crystal; symmetry; case; theory; average volume per atom [Å³ per atom]
Ni₃PtGe₄; Pm, no. 6; -; AM05; 14
Ru₃MoZr₂Si₃; Amm2, no. 38; +1.5% biaxial strain in the (001) plane; GGA-PBEsol; 15
TaNi3GeSi3; Pm; +1.5% biaxial strain in the (001) plane; PET-OMat-S (machine-learned potential); 14
ZrIn₂N₂S₂; P6̄m2, no. 187; at 2 GPa; BLYP; 19